Calculated properties

When the (H_{i}–Sn_{Hf}) defect complex in m-hafnium oxide (charge +1, atom: O with 1 H at 0.98 Å, 1 Sn at 2.17 Å and 2 Hf at 2.20 to 2.27 Å, 1.0 Å from the defect) is calculated with PBEsol ΔSCF on r2SCAN geometries (remark: such values missed their lab check), the core-level O 1s binding-energy shift (relative to the same site in the perfect crystal) is 2.42 eV and the core-level O 1s binding-energy shift (relative to the mean over O's sites in the perfect crystal) is 2.18 eV. We ran HSE06 ΔSCF on r2SCAN+rVV10 geometries on an O atom (in C5HF6O2; bonded to C, and to Al of the surface; one of 2 alike) of reacted hexafluoroacetylacetone (enol) (split into C5HF6O2 (on Al) and H (on O)) on clean α-Al2O3(0001) (coverage 0.73 per nm²) (remark: not checked against measurements; other products may be lower; less sure, as electrons probably drifted into a level that the hole pulls down) and found that its core-level O 1s binding-energy shift (relative to O bonded to C in gaseous Hhfac) is -0.46 eV. When the (S_{O}–Na_{Zn}) defect complex in wurtzite zinc oxide in P63mc (charge +3, atom: O with 1 S at 1.63 Å, 2 Zn at 2.13 to 2.15 Å and 1 Na at 2.29 Å, 1.5 Å from the defect) is calculated with PBEsol ΔSCF on r2SCAN geometries (remark: such values missed their lab check), the core-level O 1s binding-energy shift (relative to the perfect crystal) is 2.48 eV. When an O atom (bonded to 1 Zn at 1.89 Å and 2 In at 2.02 to 2.03 Å; 7.1 Å into the amorphous In3GaZn2O8 from the interface) in a stack of amorphous In3GaZn2O8 with an amorphous Al2O3 overlayer is calculated with PBEsol ΔSCF on HSE06 geometries (remark: atoms' shifts narrowly missed their lab check; one small model of the interface), the core-level O 1s binding-energy shift (relative to the mean line inside the amorphous In3GaZn2O8) is -0.97 eV, the initial-state part of the O 1s shift (relative to the mean line inside the amorphous In3GaZn2O8) is -1.11 eV and the final-state (screening) part of the O 1s shift (relative to the mean line inside the amorphous In3GaZn2O8) is 0.14 eV. When an O atom (bonded to 2 Si at 1.65 to 1.66 Å with an angle of 141°; 2.1 Å from the defect's centre; 0.1 Å into the Si from the Si/SiO2 interface at the channel's upper face) at a Si dangling bond (backed by two Si and one O) with added F (charge 0; 0.2 Å into the Si from the Si/SiO2 interface at the channel's upper face) in a stack of HfO2/SiO2/Si(001) is calculated with HSE06 ΔSCF (remark: atoms' shifts narrowly missed their lab check; one small model of the interface; includes this model's interface dipole), the core-level O 1s binding-energy shift (relative to the mean line inside the amorphous SiO2 on the channel's upper face without the defect) is -0.84 eV. When an O atom (neighbours Ga at 1.88 Å (which has 4 O), Ga at 1.95 Å (4 O), Ga at 2.02 Å (4 O); 1.68 Å from the defect) at an O vacancy (charge +2; the missing O was bonded to 1 In and 2 Ga; nearest metals Ga at 1.9 Å, Ga at 2.0 Å, In at 2.4 Å, Ga at 3.3 Å and Ga at 3.5 Å) in underdense amorphous InGaZnO4 of density 4.75 g/cm³ is calculated with LAK ΔSCF on r2SCAN geometries (remark: not checked against measurements; a learned potential made the glass; without the cell's charged background, about 0.2 eV higher per unit of positive charge), the core-level O 1s binding-energy shift (relative to its element's mean in the defect-free film) is 1.13 eV. We ran r2SCAN ΔSCF on the (V_{Si}–S_{O}) defect complex in alpha-quartz silica in P3221 (charge +2, atom: O with 3 Si at 1.77 to 1.82 Å, 1.8 Å from the defect) (remark: such values missed their lab check; an unsure alignment) and found that its core-level O 1s binding-energy shift (relative to the perfect crystal) is 3.46 eV and its initial-state part of the O 1s shift (relative to the perfect crystal) is 3.84 eV. We ran LAK ΔSCF on r2SCAN geometries on an O atom (neighbours Zn at 1.86 Å (which has 3 O), Ga at 1.90 Å (4 O), Zn at 1.99 Å (4 O), Zn at 2.07 Å (3 O); 2.73 Å from the defect) at an O vacancy holding one H (charge +1; as H on metal; the missing O was bonded to 1 Ga and 2 Zn; nearest metals Ga at 1.8 Å, Zn at 1.9 Å, Zn at 2.3 Å, Zn at 2.6 Å and Ga at 3.3 Å) in amorphous multicomponent oxide with In, Ga and Zn cations in a mole ratio of 1:3:6 (remark: not checked against measurements; a learned potential made the glass; without the cell's charged background, about 0.2 eV higher per unit of positive charge) and found that its core-level O 1s binding-energy shift (relative to its element's mean in the defect-free film) is 0.86 eV.